Computed values

Ca₃Sc₂Si₃O₁₂ (Ia3̄d, cubic) by r2SCAN+U, at the excited state's structure => depth of Ce³⁺'s 5d level below the conduction band 1.07 eV
PrIrGe (praseodymium iridium germanide) (P4/nmm, tetragonal), face: (0 0 1) by r²SCAN => mean surface energy of the equilibrium shape 0.85 J/m², share of the equilibrium shape on its main form of face 47 %, flatness of the equilibrium shape 2.17, elongation of the equilibrium shape 1, sphericity of the equilibrium shape 0.83, formation energy of a 5 nm particle -0.692 eV per atom
InMoO₄ (indium molybdenum oxide) (Cmmm, orthorhombic) by r2SCAN+U => bulk modulus 209 GPa
Ac₆PtI₁₀ (actinium platinum iodide) (P1̄, triclinic) by r2SCAN+rVV10 => volume 45.8 Å³ per atom
YMgCu4 (F-43m), (211) surface by r²SCAN => surface energy 1.51 J/m²
TbAgSe2 (Pnma) by r²SCAN => shear modulus 23 GPa, Young's modulus 60 GPa
Hf₂NI₂ (P3̄c1, trigonal), (0001)-oriented surface by r2SCAN+rVV10 => surface energy 0.16 J/m²
AlSb (aluminum antimonide) (F4̄3m, cubic), (110)-oriented surface by r2SCAN+rVV10 => semilocal electron affinity 3.62 eV, semilocal ionisation energy 5.06 eV [observed: electron affinity 3.65 eV (single crystal, (110) face, photoelectric threshold minus gap), ionisation energy 5.22 eV (single crystal, (110) face, 2e+17 carriers per cm³, 300 K, p-type, photoemission threshold)]
ordered CdSe₀.₂₅S₀.₇₅ (Pmn2₁, orthorhombic) by r2SCAN+rVV10 => energy of formation -0.77 eV per atom
Li₆TlSn₈Br₂₄ (lithium thallium tin bromide) (P1̄, triclinic), (100)-oriented surface by r²SCAN (remark: perhaps lowered by a distortion) => surface energy 0.07 J/m²
BeZnAsI (P2₁/m, monoclinic) by r2SCAN+rVV10 => bulk modulus 32 GPa
CaLaCuGaO₅ (Cm, monoclinic) by r²SCAN => volume 13.0 Å³ per atom
Mg₂Nb₅Ir₅Zn₃Sb₂ (Imm2, orthorhombic), (011)-oriented surface by r²SCAN (remark: may be polar) => surface energy 1.76 J/m²
EuAg₂₃MgRh₇F₄₈ (P1, triclinic) by r²SCAN (remark: the magnetic order is undecided) => largest atomic moment 6.43 μB, magnetisation 0.07 T, size of the spin polarisation at Fermi level 71 %, lead of parallel spins over the best other order 0.0 meV per magnetic atom
Cs₄MgS₃ (cesium magnesium sulfide) (P1̄, triclinic) by r2SCAN+rVV10 => calculated band gap 2.08 eV
GdInO₃ (gadolinium indium oxide) (P6₃cm, hexagonal) by HSE => calculated least direct gap 3.67 eV
Hf₃AgC₂ (hafnium silver carbide) (P6₃/mmc, hexagonal) by r²SCAN => density 12.03 g/cm³, energy above competing phases 51 meV/atom, cohesive energy 6.93 eV/atom, states at Fermi level 0.55 per eV per atom
KHg₂InS₄ (potassium mercury indium sulfide) (I222, orthorhombic), (031)-oriented surface by r²SCAN => surface energy 0.23 J/m²
Ti2Nb2W2HgBi (Cmcm) by r²SCAN => volume 19.3 Å³ per atom
Ag₂BeSnS₄ (silver beryllium tin sulfide) (I4̄, tetragonal), (123)-oriented surface by r²SCAN (remark: may be polar) => surface energy 0.54 J/m²
β-TiBr₃ (P6₃/mcm, hexagonal) by r2SCAN+rVV10 => net moment 0.00 μB per atom
Y₂ScN₃ (yttrium scandium nitride) (P3̄m1, trigonal) by r2SCANh => energy of formation -2.00 eV per atom
Sc(SH)S (I4₁md, tetragonal) by HSEsol => calculated least direct gap 2.85 eV, density 2.39 g/cm³, energy above competing phases 67 meV/atom
Mg₃RuW₄O₁₆ (magnesium ruthenium tungsten oxide) (P2/c, monoclinic) by r2SCAN+U => bulk modulus 166 GPa